1. wurtzite AlN [P63mc], Li-O pair (LiAl–ON), charge 0, spin 1/2, about Cs symmetry, nucleus: N with 3 Al at 1.82 to 1.85 Å and 1 Li at 1.92 Å, 3.31 Å from the atom with the most spin, mean of 2 alike: PBEsol on HSE06 geometries (remark: the sign means little, as η is near 1) quadrupole coupling eQVzz/h of ¹⁴N -0.46 MHz